DFT results

Formula & System & Theory & Remark & Core-level Ru 3d5/2 binding-energy shift (relative to the substrate's own line) [eV] & Initial-state part of the Ru 3d5/2 shift (relative to the substrate's own line) [eV] & Final-state (screening) part of the Ru 3d5/2 shift (relative to the substrate's own line) [eV] \\
\hline
bare RuAl(110) & surface Ru atom (bonded to 6 Al and 4 Ru, and to Ge and Cl of the adsorbate; 0.2 Å above the adsorbate-free surface's top heavy atom) beside reacted GeCl4 (split into ClGe (on Ru) and 3 × Cl (on Al and Ru)), coverage 1.00 per nm² & r2SCAN ΔSCF on r2SCAN+rVV10 geometries & its lab check passed, but had no case like this; other products may be lower & 0.32 & 0.34 & -0.02 \\